First-principles data

CsMnP (P4/nmm) was studied in r2SCAN+rVV10, where its net magnetization equals 0.00 μB per atom.
Ti2Ru2Si (R-3m) was studied in r2SCAN, where its E_f equals -0.75 eV/atom.
Within r2SCAN, CuSi2 (Cmcm) is found to have an E_f of 0.22 eV/atom.
TiTa2O7 (C2/c) was studied in r2SCAN+rVV10, where its net magnetization equals 0.00 μB per atom.
strontium carbide (SrC2) (P2) was studied in PBEsol, where its energy above the lowest-energy combination of other phases equals 128 meV per atom.
Within r2SCAN+rVV10, Ge5C2F2 (P-3m1) is found to have a mass density of 4.38 g/cm³, an energy above the lowest-energy combination of other phases of 109 meV per atom, a cohesive energy of 4.80 eV/atom and a total density of states (TDOS) at E_F of 0.03 per eV per atom.
Within r2SCAN, Cr3Mo3N5 (Cm) is found to have a calculated energy band gap of 0.00 eV.
When ZnSiO3 (phase not stated) is measured, the formation enthalpy is -1260 kJ/mol (298 K). ilmenite-type zinc metasilicate was studied in HSE06, where its E_f equals -2.26 eV/atom.